Calculated properties

| Crystal | Symmetry | Theory | Remark | Formation energy from the elements [eV atom⁻¹] |
|---|---|---|---|---|
| Cs2OsO4 | I-42m | r²SCAN | - | -1.5 |
| Fe3Co2Ni7 | C2 | HSE06 | doubtful: it includes the strain energy of another functional's geometry | -0.2 |
| SrZnGa2Sn | Imm2 | PBEsol+D3(BJ) | doubtful: it includes the strain energy of another functional's geometry | -0.4 |
| Ag6CdHg2Sn3S6Se6 | P1 | WC | doubtful: it includes the strain energy of another functional's geometry | -0.2 |
| LaRhGe | C2/m | LDA | doubtful: it includes the strain energy of another functional's geometry | -0.8 |
| K4Si2AsP3 | Cm | MACE-MPA-0+D3(BJ) (machine-learned potential) | - | -0.5 |
| TaRuRhGa | I-4m2 | PET-OMAD-S (machine-learned potential) | - | -0.6 |
| Lu3Te2SeH3 | R32 | r²SCAN | - | -1.3 |